According to r²SCAN, Ni3RhGa4 intermetallic (space group R3, rhombohedral) has a resistivity times mean free path along worst axis of 12.4 ×10⁻¹⁶ Ω m².